Calculated properties

CdHg2ZnS4 (space group I-42m), (100) surface, 14.3 Å film by LDA (remark: doubtful: it includes the strain energy of another functional's geometry) -> surface energy 0.84 J/m2
CoYGe2 (space group Cmcm, no. 63), (100) facet, 10.2-Å-thick slab by r2SCAN -> surface energy 1.48 J/m2
Co3Ag3Cu (space group R3m), (11-20) surface, 4.0 Å film by r2SCAN -> surface energy 1.41 J/m2
AgSc3Mg4 (space group P4/mmm, no. 123), (110) facet, 12.3-Å-thick slab by LDA (remark: doubtful: it includes the strain energy of another functional's geometry) -> surface energy 1.25 J/m2
WNbSi2C4 (space group P3m1, no. 156), (11-20) facet, 6.3-Å-thick slab by PET-OMat-S (machine-learned potential) -> surface energy 1.85 J/m2
NiRu2Mo (space group Imm2, no. 44), (100) facet, 5.4-Å-thick slab by r2SCAN -> surface energy 2.86 J/m2
Al3Cu4Ir3 (space group P2/m, no. 10), (100) facet, 5.6-Å-thick slab by r2SCAN -> surface energy 1.97 J/m2
InSc3Mg (space group Cmcm, no. 63), (010) facet, 10.3-Å-thick slab by BEEF-vdW (remark: doubtful: it includes the strain energy of another functional's geometry) -> surface energy 1.46 J/m2
NiHfSc (space group Pnma, no. 62), (001) facet, 7.6-Å-thick slab by r2SCAN+rVV10 -> surface energy 2.04 J/m2
HgCuSI (space group Pna21, no. 33), (010) facet, 4.2-Å-thick slab by PET-OMat-S (machine-learned potential) -> surface energy 0.14 J/m2
Al3Ga2As2Sb3 (space group R3m, no. 160), (11-20) facet, 4.2-Å-thick slab by PBEsol -> surface energy 0.50 J/m2
Ta3W2Mo2 (space group P-1), (010) surface, 11.9 Å film by MACE-MPA-0 (machine-learned potential) -> surface energy 3.22 J/m2